Calculated properties

* ZrSiO4 (I41/amd), La on Zr's site next to interstitial H, charge 0, C1 symmetry, local vibrational mode: the 2nd highest of 4, a bend or wag of H across its bond to O: r²SCAN mode kinetic energy fraction on the defect H 0.90, mode kinetic energy fraction on O at 0.99 Å from the defect's H 0.05, fractional contribution to the mode kinetic energy from a Si atom in the neighbourhood of the defect 0.02, tilt of the defect H atom's oscillation direction away from the c-axis 63 °
* Co (P63/mmc, no. 194), decohesion at a (0001) layer of iridium atoms substituting for cobalt, 4.78 Ir per nm² or 1 per 4 primitive cells of the plane, neutral cell, cut between atomic planes 1.98 Å apart: RPBE on rescaled PBEsol geometries (remark: not checked against measurements) change in the work of rigid separation from the pure host value, per iridium atom -0.19 eV, peak tensile stress in unrelaxed cleavage, approximated by the stress at PBEsol's peak-stress opening 28.8 GPa, relative change in cohesive strength vs. the pure crystal (estimated at the separation where the PBEsol traction peaks) -0.3 %
* bare TiN(100), S atom (in OS; bonded to O, and to Ti of the surface) of reacted SOCl2 (split into OS (on Ti) and 2 × Cl (on Ti)), coverage 0.86 per nm²: PBEsol ΔSCF on r²SCAN+rVV10 geometries (remark: its lab check passed, but had no case like this; other products may be lower) S 2p3/2 core-level binding energy relative to E_F (calibrated against one experimental peak) 161.99 eV
* amorphous In-Zn mixed oxide with a molar In-to-Zn ratio of 2:1, O atom (bonded to 3 In and 1 Zn; 3.38 Å from the defect) at an O vacancy (charge +2; the missing O was bonded to 3 In; nearest metals In at 2.0 Å, In at 2.0 Å, In at 2.2 Å, In at 3.4 Å and In at 3.4 Å): r²SCAN (remark: not checked against measurements; a learned potential made the glass; without the cell's charged background, about 0.2 eV higher per unit of positive charge; with the core hole its sign may differ) O 1s binding energy shift in the initial-state approximation, relative to the O mean in the pristine film -0.16 eV, initial-state O 1s core-level binding energy shift relative to the same atom in the defect-free structure -0.29 eV
* cubic Y2O3 (Ia-3), F on O's site next to interstitial H, charge -1, spin 1/2, about C1 symmetry: HSE total spin population on the F atoms 0.00 electrons, total spin population on the H atoms 0.00 electrons, total spin population on the O atoms 0.37 electrons, total spin population on the Y atoms 0.63 electrons
* amorphous In-Ga-Zn oxide (In:Ga:Zn = 5:1:6), In atom (bonded to 5 O and 1 H; to 5 O without the defect; 1.87 Å from the defect) at interstitial H (charge -1; as H on metal; nearest metals Zn at 1.7 Å, In at 1.9 Å, Zn at 2.2 Å, Zn at 3.3 Å and Zn at 3.3 Å): r²SCAN (remark: not checked against measurements; a learned potential made the glass; usually not the lowest form at this charge; without the cell's charged background, about 0.2 eV higher per unit of positive charge; with the core hole its sign may differ) In 1s binding energy shift in the initial-state approximation, relative to the In mean in the pristine film -0.18 eV, initial-state In 1s core-level binding energy shift relative to the same atom in the defect-free structure -0.60 eV
* the fourth transition state in the aqueous cleavage of the Si-N bond of Si(NHSiH3)2(NH2)-NHSiH3 (a cluster model of silicon nitride) by HF, 3 further explicit waters, etchant at 1 mol/L, associative path; at this point: Si-N breaks: ωB97M-V/SMD//B3LYP-D4 Wiberg index of the scissile Si–N bond to the leaving group 0.17, IAO net charge q(Si) of the central atom 1.80 e, q_IAO(leaving N) -0.98 e
* uncovered (0001) face of ruthenium, band of the skeletal bend at C bonded to O, two Ru and W (mixed with the skeletal bend at C bonded to O and W; skeletal bend at W bonded to five C and four Ru; the highest in wavenumber of 3 such; one mode per cell) at the reacting site after the step W(CO)6 → W(CO)5* + CO*, 1.0 nm² cell: rev-vdW-DF2 (remark: such values missed their lab check in r2SCAN+rVV10; the product may have lower forms) harmonic frequency 507 cm^-1
* an extra Ti atom in porous organosilicate glass (SiCOH) with two methyl groups to three Si, charge 0, mean over cells' lowest sites: r²SCAN+rVV10 on r²SCAN geometries (remark: not checked against measurements; the glass is a bond-switching model) E_sol vs. bulk Ti 2.03 eV, solution energy referenced to the isolated Ti atom -2.84 eV
* GaAl3P4 (P-43m), Fe on Ga's site, an ordered alloy, in the growth that favours it most, with chemical potentials relative to the elements of -0.51 eV for Fe and -0.66 eV for Ga: r²SCAN with HSE06 band edges (remark: not checked against measurements) defect formation energy of the +2 charge state for E_F at the valence band edge 1.94 eV, defect formation energy of the 0 charge state for E_F at the valence band edge 1.50 eV, defect formation energy of the -1 charge state for E_F at the valence band edge 2.87 eV, defect formation energy of the -2 charge state for E_F at the valence band edge 5.43 eV, ΔH_f (E_F = E_VBM + E_g/2) 1.50 eV
* Rh(CH2CHCH2)2/Rh(100): rev-vdW-DF2 d_Rh–H of the adsorbed species 1.92 Å
* an extra Sn atom in amorphous W50Si20N30, relaxed from the largest voids, mean over sites: PBEsol on r²SCAN geometries (remark: not checked against measurements; a learned potential made the glass) E_sol vs. bulk Sn 1.36 eV
* wurtzite AlN(0001) capacitor with Ru(0001) electrodes under short-circuit boundary conditions, 8 cation planes thick, hcp Ru strained to fit the film, abrupt single-domain model, with 2/3 N added for each outermost cation at its top interface, polarized away from the top interface: r²SCAN+rVV10 (remark: not checked against measurements) E_⊥ in the film (normal to the film plane, negative if opposing P) 7.5 MV/cm
* gaseous As(NEtMe)2(OH)⁺, doublet, cation of: bis(ethylmethylamino)(hydroxy)arsine: ωB97X-D3(BJ) zero point energy (ZPE) 6.435 eV
* Rh in place of one Mo atom in the top plane of the stepped Mo(321) surface: BEEF-vdW on rescaled rev-vdW-DF2 geometries (remark: the same calculation in rev-vdW-DF2 missed its lab check on pure metals) substitution energy of Rh for Mo relative to bulk Rh and bulk Mo -0.78 eV, E_seg (vs. equivalent site 4.0 Å deep, negative when this site is preferred) -1.25 eV
* Ge(100)-(2×1):H with H–Ge–Ge–H dimers, surface Ge atom (bonded to 3 Ge, and to In of the adsorbate; 0.1 Å above the adsorbate-free surface's top heavy atom) beside the adsorbed product of the step Ge-H* + InMe3 → Ge-InMe2* + CH4, coverage 0.78 per nm²: HSE06 ΔSCF on r²SCAN+rVV10 geometries (remark: its lab check passed, but had no case like this; a 3p hole stands in for the 3d one; the product may have lower forms) Ge 3d5/2 core-level binding energy (CLBE, from the surface's pre-adsorption vacuum level, aligned to one measured peak) 33.51 eV, Ge 3d5/2 BE shift from the substrate signal -0.19 eV
* α-Al2O3(0001), initially bare, with O replaced by 2 F at 0.7 per nm², recoil ejection of AlF from the surface, kick along the outward normal to the group AlF as a whole, which has 2 Al-O and 1 Al-F bonds to the surface and whose Al lies 1.63 Å below the highest atom, 1.37 nm² cell at 0 K, one trajectory after a recoil of 15.34 eV: r²SCAN molecular dynamics potential energy change at 6.76 fs 1.99 eV, potential energy change at 13.87 fs 5.37 eV, potential energy change at 23.78 fs 9.26 eV, potential energy change at 35.99 fs 11.20 eV, potential energy change at 52.59 fs 12.32 eV, potential energy change at 74.12 fs 12.54 eV
* monoclinic ZrO2 (P21/c, no. 14), S_O, charge +3, spin 1/2, on the O site with 3 Zr at a mean 2.09 Å, about C1 symmetry: r²SCAN on HSE06 geometries (remark: this charge is never the stable one) total spin population on the O atoms 0.46 electrons, total spin population on the S atoms 0.51 electrons, total spin population on the Zr atoms 0.04 electrons
* CCO/Ir(100): rev-vdW-DF2 minimum adsorbate–surface C–Ir distance 2.19 Å, C-C bond length of the adsorbed species 1.35 Å, d_C–O of the adsorbed species 1.16 Å
* (0001) slab in vacuum with 7 cation layers cleaved from bulk wurtzite ZnO (space group P6_3mc), 2×2 cell, with 2 × (OH⁻ added on the positive face and H⁺ added on the negative face), doped with 2 N for O and 1 O vacancy per 36 Å² cell, dopants in the outermost cation layer at the polarization's negative face: LDA on r²SCAN+rVV10 geometries (remark: the same calculation in r2SCAN+rVV10 missed its lab check; unsure, as the film's gap is nearly or fully closed in r2SCAN+rVV10 with the dopants in the middle) energy of segregation from the center of the slab (negative if exothermic) -1.288 eV per N
* amorphous Ga-Zn oxide (Ga:Zn = 5:1), O atom (of a hydroxyl; neighbours Ga at 1.89 Å (which has 4 O), Ga at 1.94 Å (4 O); H at 0.968 Å; 0.97 Å from the defect) at interstitial H (charge +1; as a hydroxyl; nearest metals Ga at 2.5 Å, Ga at 2.6 Å, Ga at 3.1 Å, Ga at 3.4 Å and Ga at 3.5 Å): LAK ΔSCF on r²SCAN geometries (remark: a learned potential made the glass; without the cell's charged background, about 0.2 eV higher per unit of positive charge) O 1s core-level binding energy shift relative to the O average in the defect-free film 2.55 eV
* initially bare Si(100), with buckled dimers (p(2×2)), after adding 13.5 F per nm², one impact of a neutral 15 eV Ar atom, incident along the normal, aimed at a point 0.1 Å from the highest atom, which is F, on a line that passes 0.10 Å from F 1.0 Å above the top and 1.01 Å from Si 0.2 Å below the top, slab at 0 K: RPBE molecular dynamics (remark: not checked against measurements; one trajectory, not a mean) maximum depth d_max of Ar below the topmost host atom (negative above it) -0.92 Å, largest recoil energy over all atoms of the slab 9.51 eV
* hydroxylated rutile SnO2(110), with 4.7 terminal OH and 4.7 bridging OH per nm², ordered monolayer of the silanetriol C8H20O3Si (O-H* + R-Si(OH)3 → O-Si(OH)2R* + H2O, R = octyl), 3.11 molecules per nm², 2 per cell: rev-vdW-DF2 (remark: this kind of calculation missed its lab check; sensitive to the slab's thickness; such tilts were far too large; the silanes aren't cross-linked) average tilt of the tails away from the perpendicular to the surface 55.5 °
* amorphous In-Ga-Zn oxide (In:Ga:Zn = 2:3:1), In atom (bonded to 6 O at 2.16 to 2.29 Å), defect-free, quenched sample 4: HSE06 on r²SCAN geometries (remark: such values missed their lab check, which had only other elements; a learned potential made the glass) ¹¹⁵In quadrupolar coupling constant C_Q -123 MHz
* methylated silica glass (SiCOH) with three Si atoms per methyl group (simulation cell Si30C10O55H30), reaction Si-CH3 + H2S → Si-SH + CH4 of one molecule with one Si-CH3 bond, at one 1.84 Å bond picked for a low transition state, with the attacked Si bonded to 3 O and 1 C, and the leaving C to 3 H and 1 Si at angles of 111°, 111° and 111° to the bond: PBE0-D3(BJ) on r²SCAN+rVV10 geometries (remark: the glass is a bond-switching model) theoretical HOMO–LUMO gap at Γ of the initial molecule-free cell 7.95 eV, theoretical Γ-point band gap of the supercell in the pre-reaction complex 6.59 eV, theoretical supercell bandgap at the Γ point in the transition state 5.70 eV, theoretical HOMO–LUMO gap of the product cell at Γ 6.64 eV
* amorphous Ga-Zn oxide (Ga:Zn = 1:2), Zn atom (bonded to 5 O; 2.62 Å from the defect) at an O vacancy (charge +2; the missing O was bonded to 4 Zn; nearest metals Zn at 2.2 Å, Zn at 2.6 Å, Zn at 2.8 Å, Ga at 3.1 Å and Zn at 3.3 Å): r²SCAN (remark: not checked against measurements; a learned potential made the glass; includes a lasting rearrangement of the glass; without the cell's charged background, about 0.2 eV higher per unit of positive charge; with the core hole its sign may differ) Zn 1s binding energy shift in the initial-state approximation, relative to the Zn mean in the pristine film 0.53 eV, initial-state Zn 1s core-level binding energy shift relative to the same atom in the defect-free structure 0.21 eV
* ZrSi2 (Cmcm, no. 63), V_Zr–Cl complex, Cl next to 3 Zr and 7 Si, host Si displaced off the lattice sites, including the vacancy's formation, Cl taken from HCl with release of H2, removed Zr referred to the pure element: r²SCAN (remark: not checked against measurements) solution energy without ZPE correction 6.19 eV, E_sol (with ZPE) 6.18 eV
* the aqueous cleavage of the Ge-Si bond of Ge(SiH3)3-SiH3 (a cluster model of SiGe) by water (helped by NH3), 3 further explicit waters, etchant at 1 mol/L, direct path with no adduct: r²SCAN-D4/SMD//B3LYP-D4 (remark: this method missed its lab check; ωB97M-V's barriers for Ge and SiGe are far above those from measured etch rates) effective activation Gibbs energy at 25 °C (maximum rise above the lowest preceding minimum, reactants included) 173.0 kJ mol⁻¹, decadic logarithm of the Eyring–Polanyi rate per bond in s⁻¹ at 25 °C with etchant at 1 mol dm⁻³ -17.5
* aqueous conversion of [As(H2PO4)2(OH)4]⁻ (octahedral, singlet, ligand bound by 2 phosphoryl O, protonated at phosphoryl O ×4) to [AsO(HPO4)(H2PO4)(OH)]⁻ (tetrahedral, singlet, ligand bound by 2 phosphoryl O, protonated at phosphoryl O ×3), balanced by liquid water; ligand, in any protonation state: phosphate: PBE0-D3(BJ)/SMD//B3LYP-D4 with no outer waters (remark: not checked against measurements) ΔG° at 25 °C -2.1 kJ mol⁻¹
* beta-Ga2O3, vanadium substituting for Ga, on the Ga site with 6 O neighbours at a mean 2.00 Å, net spin 0 μB at charge +2 and 1 μB at charge +1, in a metastable form at charge +2: HSE (remark: such energies were too low in their lab check) E_em for electron capture at q = +2 (vertical, if radiative) 1.94 eV
* gas-phase abstraction pathway from Ga(CH3)3 + O to Ga(CH2)(CH3)2 + OH: CCSD(T)//ωB97X-D3(BJ) (remark: the same calculation in ωB97M-V missed its lab check on activation energies; the saddle lies below the separated products; its basis overbinds saddles with such heavy atoms, so the barrier is probably too low) activation enthalpy at 298 K relative to the separated reactants on the triplet surface -49.5 kJ mol⁻¹
* silicon and titanium co-doped HfO2, monoclinic P21/c polymorph, 6.25% and 6.25% of cation sites respectively, stress-free, one quasi-random Hf28Si2Ti2O64 cell: GGA-PBEsol (remark: not checked against measurements; the polar phase is strongly distorted; a more distorted form of the stress-free monoclinic phase is lower) energy difference from the polar Pca2_1 phase, E − E(Pca2_1) -47.5 meV per formula unit